formula, symmetry, system, functional, remark, result
monoclinic LaK3F6, No. 12, -, r²SCAN+SOC, doubtful, harmonic mean of the directional hole effective masses 6.317 mₑ
orthorhombic NiYGe2, No. 63, "(100) surface, slab thickness = 10.1 Å", HSE06, doubtful: it includes the strain energy of another functional's geometry, surface energy σ 1.4 J/m^2
zinc-blende BeSe, -, "Au_{Be}, substitution level 1/27", OFR2, doubtful: it includes the strain energy of another functional's geometry, ΔE_sub 3.1 eV
Ti2Mo2N3, I4/mmm, "(100) surface, 8.4 Å film", HSE06, doubtful: it includes the strain energy of another functional's geometry, surface energy σ 1.8 J/m^2
triclinic Pb5Mg2Se7, No. 2, -, PBEsol, -, calculated widest DOS gap near the Fermi level EF 0.452 eV; calculated HOMO-LUMO energy gap ΔEHL 0.452 eV
NiCu, -, "(001) film, about 12 Å thick, with Mn for the outermost Cu", HSE06, doubtful, work function Φ 4.2 eV
triclinic Ni7PdFe4, No. 2, "(001) surface, slab thickness = 12.3 Å", EAM (force field), -, surface energy σ 1.5 J/m^2
monoclinic TiZrPb2O6, No. 8, "N_{O} (next to 2 Zr), substitution level 1/18", AM05, -, net spin magnetisation per cell 1 Bohr magnetons; maximum site-projected spin moment 0.714 Bohr magnetons
Ti3IrCo2, P4/mmm, -, HSE12, -, N(E) within ~0.2 eV of EF 0.333 states/eV per atom; spin polarization near the Fermi level 57.72 %; maximum site-projected spin moment 1.820 Bohr magnetons
InSb-IV, No. 63, -, PBEsol, -, a 6.031 Å; lattice parameter b 6.145 Å; c-axis lattice parameter 17.64 Å
SrCaGe, P4/nmm, "Y substituting for Ca, 1 in 8", HSE06, doubtful, calculated widest DOS gap near the Fermi level EF 0.763 eV
monoclinic PdV5, No. 12, "(100) surface, slab thickness = 13.3 Å", WC, doubtful: it includes the strain energy of another functional's geometry, surface energy σ 3.3 J/m^2
tetragonal Al2Zn2Ca, No. 139, -, r2SCAN, -, K0 69 GPa
rhombohedral InSbTe2, No. 160, "(11-20) surface, slab thickness = 8.6 Å", MGGAC, -, ionization energy 4.7 eV
tetragonal Co4Fe3, No. 139, "V_{Co}[0] (14-fold site), periodic cell with 35 atoms", r2SCAN, -, mean radial shift ⟨Δr⟩ of the defect's first neighbours (negative if inward) -0.026 Å; greatest distance moved by any host atom 0.062 Å
hexagonal SnZr4C2Se, No. 187, "Se_{C}[0], 32-atom supercell, referenced to the pure elements", PBEsol, -, defect formation energy 1.1 eV